Calculations on ZrAgAl2 [P4/mmm, tetragonal] with DFT-r2SCAN yield a bulk modulus B_0 of 113 GPa.
With r2SCAN+rVV10, we obtain for VMoSe2S2 [P-6m2, hexagonal] a bulk modulus B_0 of 48 GPa.
With DFT-r2SCAN, we obtain for ordered Cs0.75Na0.25Pb [Cmcm, orthorhombic] a bulk modulus B_0 of 12 GPa.
With DFT-r2SCAN, we obtain for Sc4Ni2Cu3 [P-3m1, trigonal] a bulk modulus B_0 of 99 GPa.
With DFT-r2SCAN, we obtain for Ca2HfSnN4 [P2/m] a bulk modulus B_0 of 167 GPa.
With DFT-r2SCAN, we obtain for SrCaCu2Ge2 [P-3m1] a bulk modulus B_0 of 60 GPa.
With DFT-r2SCAN, we obtain for Y5Ir2Sb [I4/mcm, tetragonal] a bulk modulus B_0 of 69 GPa.
Calculations on Ce3MgAlS7 [P63, hexagonal] with DFT-r2SCAN yield a bulk modulus B_0 of 57 GPa.
With DFT-r2SCAN, we obtain for TiTa4Mo [C2/m] a bulk modulus B_0 of 194 GPa.
With DFT-r2SCAN, we obtain for La5Zn4Sn [P4/mmm] a bulk modulus B_0 of 50 GPa.
With DFT-r2SCAN, we obtain for Sr2YMg9 [R-3m, rhombohedral] a bulk modulus B_0 of 34 GPa.
With DFT-r2SCAN, we obtain for MgAg2Zn2 [C2/m, monoclinic] a bulk modulus B_0 of 85 GPa.
Calculations on AuAsO3 [C2/m] with DFT-r2SCAN yield a bulk modulus B_0 of 121 GPa.
Calculations on LaYCoCu [Amm2, orthorhombic] with DFT-r2SCAN yield a bulk modulus B_0 of 54 GPa.
Calculations on Ti3Ni4 [R-3, rhombohedral] with DFT-r2SCAN yield a bulk modulus B_0 of 181 GPa.
Calculations on CaPt2B2C [I4/mmm, tetragonal] with DFT-r2SCAN yield a bulk modulus B_0 of 190 GPa.
Calculations on Ba4HfAs4 [P42/nmc, tetragonal] with r2SCAN+rVV10 yield a bulk modulus B_0 of 40 GPa.
With DFT-r2SCAN, we obtain for TaCoNiPt [Pmmm, orthorhombic] a bulk modulus B_0 of 241 GPa.
With r2SCAN+rVV10, we obtain for C15H22AlNO [P-1, triclinic] a bulk modulus B_0 of 11 GPa.
Calculations on PrCuIn [P-62m, hexagonal] with DFT-r2SCAN yield a bulk modulus B_0 of 72 GPa.
Calculations on Ca4Ga3Sn [Pmm2, orthorhombic] with DFT-r2SCAN yield a bulk modulus B_0 of 41 GPa.
Calculations on TmMn2 [P63/mmc, hexagonal] with DFT-r2SCAN yield a bulk modulus B_0 of 58 GPa.
With DFT-r2SCAN, we obtain for CaNiBN [P4/nmm] a bulk modulus B_0 of 139 GPa.
With DFT-r2SCAN, we obtain for ordered LaMg0.75Zn0.25 [P4/mmm, tetragonal] a bulk modulus B_0 of 37 GPa.
Calculations on Rb2IrF6 [P-3m1, trigonal] with DFT-r2SCAN yield a bulk modulus B_0 of 30 GPa.
With DFT-r2SCAN, we obtain for V5WCr4 [P4/mmm, tetragonal] a bulk modulus B_0 of 149 GPa.
With r2SCAN+U, we obtain for Cr3Ti(PO4)6 [P1, triclinic] a bulk modulus B_0 of 60 GPa.
Calculations on Ti2Pd2GaSb [I-42d, tetragonal] with DFT-r2SCAN yield a bulk modulus B_0 of 134 GPa.
With r2SCAN+U, we obtain for Ba3FeRu2O9 [P63/mmc] a bulk modulus B_0 of 131 GPa.
With DFT-r2SCAN, we obtain for ScHfRu2 [Fm-3m] a bulk modulus B_0 of 184 GPa.
With DFT-r2SCAN, we obtain for Sr5Zn2Al [I4/mcm, tetragonal] a bulk modulus B_0 of 24 GPa.
With DFT-r2SCAN, we obtain for Sr3Ga4O9 [P-1, triclinic] a bulk modulus B_0 of 82 GPa.